DFT results

rev-vdW-DF2 gives Ti₂CSb(112̄0) surface (space group R3̄m) (slab thickness = 8.0 Å) (remark: doubtful: it includes the strain energy of another functional's geometry) a γ_surf of 1.83 J m⁻².